First-principles data

compound & case & functional & remark & mean bond distance between the zinc atom and its first neighbours [Å] & magnitude of the Zn off-centring from the lattice site [Å] & ⟨d$_{NN}$⟩ of the replaced atom in the pure host [Å] \\
\hline
GaP (F-43m) with Zn on 1.56% of the Ga sites (3.9×10²⁰ cm⁻³) & periodic array of neutral dopants, at the undoped r2SCAN lattice, site symmetry -43m & r2SCAN & not checked against measurements & 2.347 & 0.00 & 2.361 \\
1.4×10²¹ cm⁻³ Zn-doped InAlP$_{2}$ (P-4m2 host, Al-site dopant fraction 12.5%) & neutral dopants periodically arranged in the ordered alloy, cell fixed to the undoped r2SCAN one, site point group -42m & r2SCAN & not checked against measurements & 2.392 & 0.00 & 2.389 \\